At the r²SCAN level, ZnSiSb2 [I-42d] shows a theoretical gap's slope with the logarithm of the volume of -2.18 eV, a gap's slope with pressure of 38.2 meV per GPa and a theoretical least direct gap's slope with the logarithm of the volume of -6.92 eV.
At the r2SCAN+U level, LuWO4 [P2/c] shows a theoretical gap's slope with the logarithm of the volume of 0.35 eV, a gap's slope with pressure of -2.0 meV per GPa, a theoretical least direct gap's slope with the logarithm of the volume of 0.45 eV and a growth of the moments for 1% more volume of 0.12 %.
At the r²SCAN level, Ca₃LiSbO₆ [R3̄c, #167] shows a theoretical gap's slope with the logarithm of the volume of -6.52 eV, a gap's slope with pressure of 65.6 meV per GPa and a theoretical least direct gap's slope with the logarithm of the volume of -6.87 eV.
According to r²SCAN, anosovite-type Ta₃N₅ has a theoretical gap's slope with the logarithm of the volume of 0.09 eV, a gap's slope with pressure of -0.3 meV per GPa and a theoretical least direct gap's slope with the logarithm of the volume of -0.62 eV.
According to r2SCAN+U, Cu16MgCd7O32 [I-4] has a theoretical gap's slope with the logarithm of the volume of -0.58 eV and a gap's slope with pressure of 4.0 meV per GPa.
According to r²SCAN, Ca3(BO3)2 [R-3c] has a theoretical gap's slope with the logarithm of the volume of -6.24 eV, a gap's slope with pressure of 72.2 meV per GPa and a theoretical least direct gap's slope with the logarithm of the volume of -6.61 eV.
At the r²SCAN level, CuPt-ordered GaAlAs2 [R3m] shows a theoretical gap's slope with the logarithm of the volume of -6.13 eV, a gap's slope with pressure of 82.6 meV per GPa and a theoretical least direct gap's slope with the logarithm of the volume of -6.13 eV.
At the r²SCAN level, ilmenite-type SnZnO₃ [R3̄, #148] shows a theoretical gap's slope with the logarithm of the volume of -4.61 eV, a gap's slope with pressure of 27.7 meV per GPa and a theoretical least direct gap's slope with the logarithm of the volume of -4.39 eV.